DFT results

Q: What does DFT (LDA) give for ScV2 (I4/mmm) (remark: doubtful: it includes the strain energy of another functional's geometry)?
A: The formation energy per atom is 0.15 eV per atom.

Q: What does hybrid DFT (HSE06) give for Ag3TeS3 (P21/m) (remark: doubtful: it includes the strain energy of another functional's geometry)?
A: The formation energy per atom is 0.02 eV per atom.